Computed values

harmonic transition-state theory on optB88-vdW//rev-vdW-DF2 predicts that the reaction CH2C* → CHC* + H* on Mo(321) (remark: the same calculation in rev-vdW-DF2 missed its lab check on barriers) has a decadic logarithm of the forward rate coefficient in s⁻¹ at 200 °C of 8.8, a decadic logarithm of the forward rate coefficient in s⁻¹ at 300 °C of 9.6, a decadic logarithm of the forward rate coefficient in s⁻¹ at 400 °C of 10.2 and a log10 of the reverse rate constant in s⁻¹ at 300 °C, per site at unit coverages of 2.4.
harmonic transition-state theory on optB88-vdW//rev-vdW-DF2 gives Ru(c-C(CHCH3)CHCHCHCH)* → Ru* + c-C(CHCH3)CHCHCHCH* on Ru(10-11) (remark: the same calculation in rev-vdW-DF2 missed its lab check on barriers) a decadic logarithm of the forward rate coefficient in s⁻¹ at 200 °C of 9.4, a decadic logarithm of the forward rate coefficient in s⁻¹ at 300 °C of 10.0, a decadic logarithm of the forward rate coefficient in s⁻¹ at 400 °C of 10.4 and a log10 of the reverse rate constant in s⁻¹ at 300 °C, per site at unit coverages of 8.1.